Q: What does r²SCAN+rVV10 give for rhombohedral SbI3(0001)/rhombohedral YOF(0001)?
A: The work of separation W_sep is 0.23 J/m², the shortest interfacial contact distance is 3.17 Å and the interface dipole Δ is -0.05 eV.

Q: What does r²SCAN+rVV10 give for cubic CeO2(111)/tetragonal TeO2(110)?
A: The work of separation W_sep is 0.60 J/m², the shortest interfacial contact distance is 2.22 Å and the interface dipole Δ is -0.25 eV.

Task: estimate the r²SCAN+rVV10 result for hexagonal Cr2AlC(0001)/hexagonal Hf5Si3(0001).
Answer: work of separation W_sep 4.61 J/m², shortest interfacial contact distance 2.46 Å and V_CPD 0.37 eV

Task: estimate the r²SCAN+rVV10 result for hexagonal PtSn(10-10)/cubic ZnS(100) (remark: this method failed a lab check: work of separation).
Answer: work of separation W_sep 1.13 J/m²